First-principles data

parallel-aligned WSe2 bilayer undergoing in-plane interlayer translation from AbA BcB to AbA CaC registry, in-plane lattice strained -4% along both axes, site letters run upward, cations lowercase and anions uppercase by r²SCAN+rVV10 (remark: not checked against measurements) => energy of a shear domain wall (Frenkel-Kontorova model) 0.964 eV/nm, energy of a tensile domain wall (Frenkel-Kontorova model) 1.509 eV/nm, width of a tensile domain wall (Frenkel-Kontorova model) 8.30 nm
CH3C(O)2CHC(CH3)O* dissociation to CH3C(O)2CHC(CH2)O* + H* at the (111) surface of molybdenum by optB88-vdW//rev-vdW-DF2 (remark: the same calculation in rev-vdW-DF2 missed its lab check) => activation barrier from the adsorbed reactant 0.24 eV
BC on Al/Rh-terminated RhAl(110) by rev-vdW-DF2 (remark: this method missed its lab check) => formation energy (against BH3(g), CH4(g) and H2(g)) 1.54 eV
the aqueous cleavage of the Si-F bond of Si(OH)2F-F by water, 3 further explicit waters, in pure water, an alternative to the lowest path found, associative path by ωB97M-V/C-PCM//B3LYP-D4 (remark: this method missed its lab check) => Gibbs energy barrier at 25 °C (largest rise from the reactants or any minimum reached first) 60.8 kJ/mol
amorphous InGaZnO_x (In/Ga/Zn molar ratio 3/1/2), O atom (bonded to 2 In and 1 Zn; 3.47 Å from the defect) at an O vacancy holding one H (charge +1; as H on metal; the missing O was bonded to 1 In and 3 Zn; nearest metals Zn at 2.0 Å, In at 2.1 Å, Zn at 2.4 Å, Zn at 2.5 Å and Zn at 3.4 Å) by r2SCAN (remark: such values missed their lab check; a learned potential made the glass) => quadrupole coupling C_Q of ¹⁷O 5.62 MHz, field-gradient asymmetry η 0.24
the gas-phase protolysis Pt(acac)2 + HCOOH → Pt(HCOO)(acac) + Hacac, Hacac: acetylacetone (enol), acac: acetylacetonate by PBE0-D3(BJ)//ωB97X-D3(BJ) (remark: the same calculation in ωB97M-V missed its lab check on transition metals' reaction enthalpies) => reaction enthalpy at 298 K 58.4 kJ/mol
orthorhombic Al3Ni [Pnma], v_{Ni} by RPBE + dilute-defect thermodynamics with r²SCAN vibrations (remark: the same calculation in r2SCAN missed its lab check on diffusion in compounds) => log10 of the equilibrium concentration per lattice site at 400 °C (stoichiometric crystal) -6.6, log10 of the equilibrium concentration per lattice site at 400 °C (0.2 at.% excess Al) -2.6, log10 of the equilibrium concentration per lattice site at 400 °C (0.2 at.% excess Ni) -9.6
clean (100) facet of the cubic polymorph of TaN (distorted structure), intact adsorbed EtOH, adsorbate coverage of 0.65 per nm² by r²SCAN on r²SCAN+rVV10 geometries (remark: the thin slab distorts; the surface is metastable, as it has a lower form) => work function with the adsorbate 2.77 eV